DFT results

Formula; Symmetry; Functional; Density [g/cm³]; Energy above competing phases [meV/atom]; Cohesive energy [eV/atom]
monoclinic LiBC2O6; C2; DFT-r2SCAN; 2.15; 25; 5.81